Computed values

formula & symmetry & functional & remark & total magnetic moment per atom [μB per atom] \\
\hline
tetragonal PbPt₅Si & P4/mmm & DFT-PBEsol & - & 0.0 \\
YMg2O3 & Immm & DFT-r2SCAN & - & 0.0 \\
rhombohedral O₁₂ReTm₆ & R-3 & DFT-r2SCAN & 4f moments left out; the magnetic order is undecided & 0.1 \\
rhombohedral BrClPt & R-3m & r²SCAN+rVV10 & - & 0.0 \\
rhombohedral As₄Ga₄HgS & R3m & DFT-HSE06 & - & 0.0 \\
monoclinic ErIrO₄ & P2₁/c & DFT-r2SCAN & 4f moments left out & 0.0 \\
DyCoSn & Pnma & DFT-PBEsol & 4f moments left out; the magnetic order is undecided & 0.0 \\
orthorhombic Al₂Pt₃Y & Imma & DFT-r2SCAN & - & 0.0 \\
monoclinic Cu₂K₂S₄Zr & C2/m & r²SCANh & - & 0.0 \\
triclinic Ag₂₄OsP₇Te₃₂ & P1 & r²SCAN+rVV10 & - & 0.0 \\
orthorhombic CoSi₃₁Y₁₆ & Fmm2 & DFT-r2SCAN & - & 0.0 \\
beta-NbPd3 & Pmmn & DFT-r2SCAN & - & 0.0 \\